Calculated properties

## amorphous phase of In-Ga-Zn-O with 2:2:1 cation stoichiometry, O atom (bonded to 1 In and 2 Zn; 3.61 Å from the defect) at interstitial H (charge -1; as a hydroxyl; nearest metals In at 2.5 Å, Zn at 2.5 Å, In at 2.9 Å, Zn at 3.0 Å and In at 3.2 Å)
r²SCAN results
remark: not checked against measurements; a learned potential made the glass; metals trap two of the electrons, and in HSE06 such forms are almost never as stable as charge +1; includes a lasting rearrangement of the glass; without the cell's charged background, about 0.2 eV higher per unit of positive charge; with the core hole its sign may differ
initial-state O 1s core-level binding energy shift relative to the O average in the defect-free film: -0.77 eV
initial-state O 1s core-level binding energy shift relative to the same atom in the defect-free structure: -0.14 eV

## HfZrO4 [Pc], Mg on Hf's site next to interstitial H, polar orthorhombic phase, Hf and Zr in alternate (001) planes, charge -1, C1 symmetry, local vibrational mode: the highest of 2, mainly a stretch of O-H
RPBE at r²SCAN's lattice results
wave number within the harmonic approximation: 3560 1/cm

## acetylacetone (enol) adsorbed on Ru(0001), with a quarter layer of O in hcp hollows (2×2), coverage 0.99 per nm², intact
rev-vdW-DF2 results
shortest bond length between an O atom of the adsorbate and an Ru atom of the surface: 2.18 Å

## an isolated pair of neutral Kr and Te atoms, lowest electronic state found, relative to the separate atoms
scalar-relativistic r²SCAN results
remark: not checked against measurements
interaction energy at a separation of 1.3 Å: 75.44 eV
interaction energy at a separation of 1.4 Å: 52.15 eV
interaction energy at a separation of 1.5 Å: 35.92 eV
interaction energy at a separation of 1.6 Å: 24.65 eV
interaction energy at a separation of 1.8 Å: 11.55 eV
interaction energy at a separation of 2 Å: 5.465 eV

## beta-Ga₂O₃, interstitial O, charge +1, spin 1/2, about C1 symmetry, nucleus: Ga with 4 O at 1.79 to 2.05 Å, 2.39 Å from the atom with the most spin
HSE results
remark: the isotropic part lacks core polarization
principal value of A(⁶⁹Ga) closest to zero: -4.56 MHz
intermediate-magnitude principal value of the ⁶⁹Ga hyperfine tensor: -7.28 MHz
⁶⁹Ga A-tensor eigenvalue of largest magnitude: -8.11 MHz

## gas-phase silyl group transfer between TaI₅ and SiH₂Cl₂ producing Ta(SiHCl₂)I₄ and HI
PW6B95-D3(BJ)//ωB97X-D3(BJ) results
remark: not checked against measurements
H(TS) − H(separated reactants) at 298 K on the singlet (S = 0) surface: 87.0 kJ/mol

## HO₂⁻-mediated Ge–Ge bond oxidation of the Ge model cluster GeH₂(OH)–GeH₃ in water, 3 further explicit waters, etchant at 1 mol/L, an alternative to the lowest path found, multistep oxidation
ωB97M-V/SMD//B3LYP-D4 results
remark: this method missed its lab check; rough, as a constrained structure stands in for a saddle; ωB97M-V's barriers for Ge and SiGe are far above those from measured etch rates
activation free energy at 25 °C (largest rise from the reactants or any earlier minimum): 93.0 kJ/mol

## Zn + Tc system (two neutral atoms in free space), lowest electronic state found, classical scattering by the repulsive part of the potential, Tc striking Zn at rest, by laboratory energy
scalar-relativistic r²SCAN results
remark: not checked against measurements
nuclear stopping cross section per target atom at a projectile energy of 250 eV: 494 eV Å²
nuclear stopping cross section per target atom at a projectile energy of 749 eV: 921 eV Å²
nuclear stopping cross section per target atom at a projectile energy of 2498 eV: 1690 eV Å²
nuclear stopping cross section per target atom at a projectile energy of 7493 eV: 2770 eV Å²

## formation of surface-bound ethylcyclopentadienyl and SiCl₃ from adsorbed cyclo[C(CH₂CH₃)(SiCl₃)CHCHCHCH] on the mixed Ni–Si termination of NiSi(111)
rev-vdW-DF2 results
remark: this method missed its lab check; a lower path, on which other bonds change too, may exist
activation energy from the adsorbed reactant: 1.82 eV
energy of the activated complex relative to the reactant in the gas phase: 0.04 eV

## a-Al₂O₃ with a surface OH coverage of 7.2 per nm², reaction [C5H7O2]* + Mo(NtBu)2(NMe2)2 → NMe2* + [C5H7O2]Mo(NtBu)2(NMe2)* (Mo(NtBu)2(NMe2)2 = bis(tert-butylimido)bis(dimethylamido)molybdenum) at a full inhibitor layer of acetylacetone (enol) (bound by Hacac + OH* → C5H7O2* + H2O; 3.6 per nm²), less one molecule per cell,, 1.11 nm² cell, gas at 10 Pa
transition-state theory on HSE06-D3(BJ)//r²SCAN+rVV10 results
remark: not checked against measurements; a lower path may exist; crowded by its periodic images; one patch of a glass that a learned potential made; the slab has a lower form; with estimated vibrations
log10 of the first-order rate constant for reaction of the adsorbed species, in s⁻¹, at 250 °C: -20.4

## sphalerite-structure AlN:La (8.33 at.% of cations), stress-free, one quasi-random Al44La4N48 cell
HSE06 on r²SCAN+rVV10 geometries results
remark: not checked against measurements
E − Ewz: 16.0 meV per formula unit

## gaseous trimethoxo(pentamethylcyclopentadienyl)titanium (Ti(C5Me5)(OMe)3), Ti atom (bonded to 3 O and 5 C), isolated molecule
r²SCAN ΔSCF on r²SCAN+rVV10 geometries results
remark: its calibration, in a metal, may not carry over; less sure for a transition metal in a compound
EB(Ti 2p3/2) (E_vac = 0, calibrated to one experimental line): 461.47 eV